Simulation summary

[r²SCAN shifted to the HSE06 gap] Na5TbW4O16 [I41/a]: long-wavelength limit of the optical refractive index n_∞ = 1.83, electronic contribution to the dielectric constant = 3.37, index of refraction at 589 nm = 1.87, birefringence Δn at long wavelengths = 0.004, Δn(589 nm) = 0.004, Abbe coefficient = 39
[r²SCAN+rVV10] La6SnSe3S2 [C2/m]: electronic density of states at the Fermi level N(E_F) = 0.44 per eV per atom
[DFT-r2SCAN] YZnSbO [P4/nmm]: minimum Y–O interatomic distance = 2.28 Å, minimum Zn–Sb interatomic distance = 2.70 Å
[DFT-r2SCAN] HfZn2Ga5 [C2/m]: imaginary part of the interband dielectric function at 3 eV = 25, imaginary part of the interband dielectric function at 5 eV = 6.2
[r²SCAN+U] Cu3MgCr4O12 [Im-3]: 3d-projected electron count per Cu site in the occupied bands = 9.1, E_F-referenced center of mass of the occupied Cu 3d partial DOS = -4.14 eV, 3d-projected electron count per Cr site in the occupied bands = 4.0, E_F-referenced center of mass of the occupied Cr 3d partial DOS = -2.84 eV, 2p-projected electron count per O site in the occupied bands = 5.0, E_F-referenced center of mass of the occupied O 2p partial DOS = -3.80 eV
[DFT-r2SCAN] TiNb12In3 [Pmmm]: d_NN(Nb–Nb) = 2.54 Å, minimum Ti–Nb interatomic distance = 2.90 Å, minimum Nb–In interatomic distance = 2.95 Å
[DFT-r2SCAN] VW2Mo2 [R-3m]: imaginary part of the interband dielectric function at 0.5 eV = 27, imaginary part of the interband dielectric function at 0.75 eV = 24, imaginary part of the interband dielectric function at 1 eV = 37, imaginary part of the interband dielectric function at 1.25 eV = 37, imaginary part of the interband dielectric function at 1.5 eV = 32, imaginary part of the interband dielectric function at 2 eV = 26
[DFT-r2SCAN] Hf2Ni3Sn2 [R3m]: wavelength of the reflectance dip = 390 nm, reflectance at the local minimum of the reflection spectrum = 39 %
[DFT-r2SCAN] Sc4Pd2CuZn [R-3m]: optical reflectivity R at 450 nm = 26 %, optical reflectivity R at 550 nm = 33 %, optical reflectivity R at 633 nm = 52 %, optical reflectivity R at 650 nm = 54 %
[DFT-r2SCAN] BaOsGa3 [Pm-3m], 189Os Mössbauer parameters: Os isomer shift relative to a ¹⁸⁹Ir source = -0.08 mm/s, Os quadrupole interaction eQV_zz = 0.00 mm/s
[r²SCAN+U] CuCd(AsO4)(OH) [Pnma]: zz component of the H electric-field-gradient tensor in its principal axis system = 3.03 ×10²¹ V/m², η_Q(H) = 0.02, abs(C_Q) for H = 0.209 MHz, highest H NQR frequency = 0.158 MHz, zz component of the As electric-field-gradient tensor in its principal axis system = 5.52 ×10²¹ V/m², η_Q(As) = 0.09
[DFT-r2SCAN] Mg3RhIn3Ge2 [P-62m]: 4s-projected electron count per Ge site in the occupied bands = 1.5, E_F-referenced center of mass of the occupied Ge 4s partial DOS = -8.38 eV, 4p-projected electron count per Ge site in the occupied bands = 3.5, E_F-referenced center of mass of the occupied Ge 4p partial DOS = -2.71 eV
[DFT-r2SCAN] YAg2Ga2 [I4/mmm]: imaginary part of the interband dielectric function at 3 eV = 8.0, imaginary part of the interband dielectric function at 5 eV = 11
[r²SCAN+rVV10] PtAu2In2Bi2 [C2/m]: Drude plasma energy ħΩ_p = 5.11 eV, root mean square (RMS) electron velocity on the Fermi surface = 8.77 ×10⁵ m/s, ρ_0 × λ = 17.2 ×10⁻¹⁶ Ω m², lowest free-carrier plasma energy = 4.22 eV, largest principal plasma frequency = 5.88 eV, figure of merit ρλ along the optimal transport axis = 13.8 ×10⁻¹⁶ Ω m²
[DFT-r2SCAN] SrAg2GaAl [P4/nmm]: volume-specific absorption cross-section σ_abs/V of a small sphere in H₂O (400–700 nm) = 32 μm²/μm³, volume-specific absorption cross-section σ_abs/V of a small sphere in H₂O (700–1350 nm) = 3.2 μm²/μm³
[r²SCAN+rVV10] C12H15NO8S [P21]: minimum C–H interatomic distance = 1.08 Å, minimum C–O interatomic distance = 1.22 Å, minimum C–N interatomic distance = 1.37 Å, minimum O–S interatomic distance = 1.43 Å